Computed values

[HISS + one-dimensional multiphonon theory with HSE06 coupling] beta-gallium sesquioxide [C2/m], point defect Mn(Ga), on Ga bonded to 6 O at 2.00 Å on average, magnetization 3 μB per cell at charge +1 and 4 μB per cell at charge 0 (remark: the host also self-traps holes; such values missed their lab check badly, and real capture can be far faster): direct multiphonon-emission cross section for valence-band hole capture at 300 K, q = 0 = 1.9e-17 cm²
[DD-r²SCAN + one-dimensional multiphonon theory with HSE06 coupling] indium gallium zinc oxide [P2/m], point defect N(O), ordered-cation cell, O site, neighbours 2 Ga + 2 Zn, d_avg = 2.03 Å, M = 2 μB (q = +1), M = 1 μB (q = 0), metastable at q = +1 (remark: one charge is never the lowest (negative U); from an extrapolated curve; near or past the s-wave limit, so it only shows fast capture; such values missed their lab check badly, and real capture can be far faster): direct multiphonon-emission cross section for valence-band hole capture at 300 K, q = 0 = 2.7e-14 cm²
[HISS + one-dimensional multiphonon theory with HSE06 coupling] elemental silicon, H(i)-Fe(i) pair, total spin moment of 2 μB in the +1 charge state and 3 μB in the 0 charge state, with a metastable structure in the 0 charge state (remark: one vibration describes it poorly; from an extrapolated curve; near or past the s-wave limit, so it only shows fast capture; such values missed their lab check badly, and real capture can be far faster): electron capture cross section by direct multiphonon emission at 300 K for the defect in charge state +1 = 2.4e-13 cm²
[r²SCAN + one-dimensional multiphonon theory with HSE06 coupling] α-quartz silicon(IV) oxide [P3_221], V(O)-Sn(Si) pair, spin-polarized, total moment 0 μB at charge state 0 and 1 μB at charge state -1 (remark: from an extrapolated curve; such values missed their lab check badly, and real capture can be far faster): electron capture cross section by direct multiphonon emission at 300 K for the defect in charge state 0 = 2.6e-15 cm²
[r²SCAN + one-dimensional multiphonon theory with HSE06 coupling] Si2N2O [Cmc21], vacancy of O, net spin 1 μB at charge +1 and 0 μB at charge 0 (remark: one charge is never the lowest (negative U); from an extrapolated curve; such values missed their lab check badly, and real capture can be far faster): direct multiphonon-emission cross section for valence-band hole capture at 300 K, q = 0 = 1.9e-16 cm²
[HISS + one-dimensional multiphonon theory with HSE06 coupling] β-trisilicon tetranitride, V(Si)-V(N) pair, N site surrounded by 3 Si atoms averaging 1.73 Å away, m_tot(q = -1) = 0 μB, m_tot(q = -2) = 1 μB, q = -1 not in its ground-state configuration (remark: one charge is never the lowest (negative U); from an extrapolated curve; near or past the s-wave limit, so it only shows fast capture; such values missed their lab check badly, and real capture can be far faster): direct multiphonon-emission cross section for valence-band hole capture at 300 K, q = -2 = 3.5e-16 cm²
[HSE06 + one-dimensional multiphonon theory] monoclinic hafnium(IV) oxide [P2_1/c], point defect Co(i), spin-polarized, total moment 1 μB at charge state -2 and 0 μB at charge state -3 (remark: one charge is never the lowest (negative U); may be a broken-symmetry spin state; other routes probably dominate; such values missed their lab check badly, and real capture can be far faster): electron capture cross section by direct multiphonon emission at 300 K for the defect in charge state -2 = 4.4e-22 cm², electron capture cross section by direct multiphonon emission at 150 K for the defect in charge state -2 = 7.1e-24 cm², electron capture cross section by direct multiphonon emission at 450 K for the defect in charge state -2 = 3e-21 cm², electron capture coefficient C_n at 300 K by direct multiphonon capture, initial charge state -2 = 4.1e-15 cm³/s, apparent activation energy for thermally activated electron capture, from σ_n(T) near 300 K, capture at charge -2 = 0.14 eV
[r²SCAN + one-dimensional multiphonon theory with HSE06 coupling] gallium mononitride, point defect O(i), total spin moment of 1 μB in the -1 charge state and 0 μB in the -2 charge state, with a metastable structure in the -2 charge state (remark: one charge is never the lowest (negative U); depends on where the coupling is taken; such values missed their lab check badly, and real capture can be far faster): electron capture cross section by direct multiphonon emission at 300 K for the defect in charge state -1 = 4.5e-21 cm²